Formula, System, Method, Shortest lanthanum bond at the most stable domain-wall position [Å], Bader charge on La at the lowest-energy domain-wall site [e], Shortest bond length of La in the energetically favored domain [Å], Bader charge on La in the energetically favoured domain [e]
La-for-Hf substitution at the (010)-plane 180° ferroelectric domain wall in o-phase (Pca2_1) HfO₂, "with the tetragonal pattern reversed and the polar layers in register, which is locally Pbca, at +1% biaxial strain across the polar axis, charge -1, defect at (0, 0, 0) of the non-polar parent's cell, one defect per 53 Å² of wall", r2SCAN+rVV10, 2.25, 2.14, 2.24, 2.14